DFT results

## rhombohedral Sn5Ni5TaTi4 (R3m)
r2SCAN results
density of states at the Fermi level: 0.29 per eV per atom

## rhombohedral Nb3ZrMg4N8 (R-3m)
r2SCAN results
density of states at the Fermi level: 0.26 per eV per atom

## rhombohedral IrBaNa (R-3m)
r2SCAN results
density of states at the Fermi level: 0.65 per eV per atom

## antiperovskite tetrairon mononitride
r2SCAN results
density of states at the Fermi level: 0.48 per eV per atom

## orthorhombic ZnCo2ZrHf (Imm2)
r2SCAN results
density of states at the Fermi level: 0.53 per eV per atom

## VPtAl2 (P4/mmm)
r2SCAN results
density of states at the Fermi level: 0.39 per eV per atom

## hexagonal ZnZr5Ge3 (P6_3/mcm)
r2SCAN results
density of states at the Fermi level: 0.64 per eV per atom

## Nb6PdAu (Cmmm)
r2SCAN results
density of states at the Fermi level: 0.89 per eV per atom